Crystal & Space group & Theory & Calculated direct band gap [eV] \\
\hline
PtNa$_{2}$Se$_{2}$ & Cmc2$_{1}$ & MN12-SX & 2.538 \\